{"compound": "IrMg₂O₆Rh", "space_group": "R3, No. 146", "system": "double counting: following, bands: r2scan, kelvin: 600", "method": "r2SCAN+DMFT at 600 K", "remark": "with mostly assumed scattering", "paramagnet's electronic thermal conductivity at 600 K by DMFT [W/(m K)]": 6.2}
{"compound": "TbTa4Fe10Al5", "space_group": "I4/mmm", "system": "double counting: fixed, bands: r2scan, kelvin: 600", "method": "r2SCAN+DMFT at 600 K with a fixed double counting", "remark": "with mostly assumed scattering", "paramagnet's electronic thermal conductivity at 600 K by DMFT [W/(m K)]": 6.1}